amorphous In73Sn14Ga13 oxide | r2SCAN+rVV10 (remark: a learned potential made the glass) | gravimetric density: 6.694 g/cm^3 | tensile modulus: 111 GPa | ⟨CN_cation⟩: 5.59 | mean bond length: 2.122 angstrom | ΔE_form: -1.81 eV/atom
glassy GeSbTeS (atomic ratio Ge:Sb:Te:S = 10:28:37:25) | r2SCAN+rVV10 (remark: a learned potential made the glass) | gravimetric density: 5.034 g/cm^3 | tensile modulus: 21.0 GPa | mean coordination number ⟨r⟩: 2.58 | mean bond length: 2.655 angstrom | ΔE_form: -0.0843 eV/atom
glassy AsSbSe (atomic ratio As:Sb:Se = 13:31:56) | r2SCAN+rVV10 (remark: a learned potential made the glass) | gravimetric density: 5.071 g/cm^3 | tensile modulus: 19.2 GPa | mean coordination number ⟨r⟩: 2.54 | mean bond length: 2.600 angstrom | ΔE_form: -0.138 eV/atom
glassy Hf16.5Ta9.5Si5.7O68.3 | r2SCAN+rVV10 (remark: a learned potential made the glass) | gravimetric density: 7.445 g/cm^3 | tensile modulus: 107 GPa | ⟨CN_cation⟩: 5.58 | mean bond length: 1.998 angstrom | ΔE_form: -3.34 eV/atom
glassy Hf27.7Si5.7O66.7 | r2SCAN+rVV10 (remark: a learned potential made the glass) | gravimetric density: 8.315 g/cm^3 | tensile modulus: 133 GPa | ⟨CN_cation⟩: 5.93 | mean bond length: 2.051 angstrom | ΔE_form: -3.59 eV/atom
glassy GeTeSe (atomic ratio Ge:Te:Se = 38:29:33) | r2SCAN+rVV10 (remark: a learned potential made the glass) | gravimetric density: 4.830 g/cm^3 | tensile modulus: 21.2 GPa | mean coordination number ⟨r⟩: 2.77 | mean bond length: 2.518 angstrom | ΔE_form: -0.0719 eV/atom
amorphous Fe72B16Si12 | r2SCAN meta-GGA (remark: a learned potential made the glass) | gravimetric density: 6.973 g/cm^3 | mean coordination number ⟨r⟩: 12.1 | mean bond length: 2.485 angstrom | ΔE_form: -0.0453 eV/atom
glassy La20.3Hf10.8Ba10.4O50.9N7.6 | r2SCAN+rVV10 (remark: a learned potential made the glass) | gravimetric density: 6.647 g/cm^3 | tensile modulus: 70.7 GPa | ⟨CN_cation⟩: 6.03 | mean bond length: 2.451 angstrom | ΔE_form: -3.26 eV/atom